DFT results

According to r²SCAN, NaMn2SbSe [P4mm] has a conduction-band effective mass of 1.06 m_e.

According to r²SCAN, the iridium telluride Ir2Te3 [Pbcn] has a shear modulus of 73 GPa and a Young modulus of 184 GPa.

At the r²SCAN level, RbGaSi2O6 [C2221] shows an atomic volume of 15.8 A^3/atom.

According to r2SCAN+D4, TaCCl [Pmmn] has a density ρ of 6.78 g cm⁻³ and a density of states at the Fermi level of 0.003 per eV per atom.

At the r²SCAN level, Cd2SiS4 [I-42m] shows an optical dielectric constant calculated with r2SCAN of 4.91.

At the r²SCAN level, the praseodymium silver arsenide PrAgAs2 [Pnma] shows a density ρ of 7.43 g cm⁻³, a formation energy with respect to competing phases of -17 meV per atom and a density of states at the Fermi level of 0.11 per eV per atom.

According to HSE06, Pb5Ti6O15(SeO3)2 [R-3m] has a calculated direct gap Eg^dir of 3.00 eV and a bandgap calculated with spin–orbit coupling (SOC) of 2.93 eV.

At the phonons alone in PBEsol, at 300 K level, B11 TiCu shows a 300 K mean free path of conduction electrons of 6.8 nm.

At the PBEsol, quasi-harmonic to first order level, the gadolinium cobalt boride GdCo2B6 [Immm] shows an αL (directional mean, 300 K, PBEsol) of 6.7 ppm/°C, an average linear thermal expansion coefficient from 300 to 1000 K calculated with PBEsol of 8.6 ppm/°C, an average Grüneisen parameter at 300 K (PBEsol) of 1.48 and an αV BT (300 K, PBEsol) of 4.71 MPa/K.

At the GGA-PBEsol level, MgNi3Si7 [R-3c] shows a calculated band gap Eg of 0.00 eV.

According to r2SCAN+rVV10, the cesium copper titanium selenide CsCuTiSe3 [Cmc21] has a density ρ of 5.26 g cm⁻³, a formation energy with respect to competing phases of 20 meV per atom and a cohesive energy Ec of 4.15 eV per atom.

According to r2SCAN+rVV10, tetragonal RbCrF3 perovskite has an atomic volume of 14.9 A^3/atom.

According to r2SCAN+rVV10, the calcium palladium telluride Ca2PdTe [R-3m] has an atomic volume of 28.4 A^3/atom.

According to r²SCAN, Lu3Ru3SiAs2 [P-62m] has a density ρ of 10.92 g cm⁻³, a formation energy with respect to competing phases of -28 meV per atom, a cohesive energy Ec of 5.80 eV per atom and a density of states at the Fermi level of 0.23 per eV per atom.

At the GGA-PBE level, the sodium silver antimonide Na3Ag3Sb2 [P-3m1] shows a magnetization M of 0.00 Bohr magnetons per atom.

At the DD-r2SCANH with spin-orbit coupling level, Ge2SiH [R-3m] shows a calculated band gap Eg of 1.46 eV.